Simulation summary

| Compound | Functional | Remark | Result |
|---|---|---|---|
| amorphous Hf0.7Al0.3O1.85 on monolayer MoS2 | DFT (r2SCAN) | a learned potential made the glass; this method failed its lab check | gate insulator density ρ_ins 7.587 g/cc; ε_∞ of the gate dielectric 3.760 |
| InAs (100)/Pd interface | r²SCAN with HSE06 band edges | this method failed a lab check: a barrier's change between two contacts on one III–V crystal; this method failed a lab check: a barrier's change between two nitrides or other such compounds on Si or Ge | Schottky barrier to the conduction band -0.32 eV; Schottky barrier to the valence band 0.57 eV |
| BaWO4 (112)/SrH2 (100) heterostructure | r²SCAN+rVV10 with HSE06 band edges | - | valence-band edge of BaWO4 above that of SrH2 -2.92 eV; conduction-band edge of BaWO4 above that of SrH2 -0.91 eV |
| Sr (001)–rutile-structured MgF2 (110) interface | r²SCAN+rVV10 | - | interfacial separation 2.22 angstrom |
| Mo3Ga on amorphous Al2O3 | r²SCAN with HSE06 band edges | a learned potential made the glass; doubtful | Schottky barrier to the valence band 4.211 eV |
| Tb on CdTe(001) | r²SCAN with HSE06 band edges | this method failed a lab check: a barrier's change between two contacts on one III–V crystal; this method failed a lab check: a barrier's change between two nitrides or other such compounds on Si or Ge; 4f levels left out | Schottky barrier to the conduction band 0.12 eV; Schottky barrier to the valence band 1.13 eV |
| amorphous Ta0.8Zn0.2O2.2 on GaN | dielectric-dependent PBE0 | a learned potential made the glass | calculated energy gap of the insulator 5.658 eV |
| Pt3Ti on amorphous ZrO2 | DFT (r2SCAN) | a learned potential made the glass; this method failed a lab check: effective work function on HfO₂ | Φ_m,eff 4.660 eV |